The S-S pair (S on Cu's site) in copper (No. 225) (108-site supercell, 3.12 Å apart, on lattice sites 2.53 Å apart, sharing no host neighbours) was studied in r²SCAN (remark: this method missed its lab check on indium's pairs in Cu and Ag; the interaction reaches far, so further shells and periodic images may matter), where its binding energy (positive if they attract) equals 0.376 eV.